{"formula": "SiOF2", "sg": "Ama2", "xc": "diffusion Monte Carlo on cohesion (with LDA's fixed nodes)", "cohesive energy E_coh from diffusion quantum Monte Carlo [eV atom⁻¹]": 5.65}
{"formula": "Sr3PbSe4", "sg": "Pm-3m", "xc": "diffusion Monte Carlo on cohesion (with LDA's fixed nodes)", "cohesive energy E_coh from diffusion quantum Monte Carlo [eV atom⁻¹]": 4.24}
{"formula": "alpha-boron trioxide", "xc": "diffusion Monte Carlo on cohesion (with LDA's fixed nodes)", "cohesive energy E_coh from diffusion quantum Monte Carlo [eV atom⁻¹]": 6.73, "measured": "cohesive energy 6.4718 eV per atom (hexagonal, 0 K)"}
{"formula": "CaCl2F8", "sg": "I422", "xc": "diffusion Monte Carlo on cohesion (with LDA's fixed nodes)", "cohesive energy E_coh from diffusion quantum Monte Carlo [eV atom⁻¹]": 2.41}